DFT results

Q: What does EAM (force field) give for Fe₄Pt₅Ni (P4/mmm, #123)?
A: The V/N is 12.8 A^3/atom.

Task: estimate the SevenNet-l3i5 (machine-learned potential) result for SrCaZrPbO₆ (R3, #146).
Answer: V/N 14.6 A^3/atom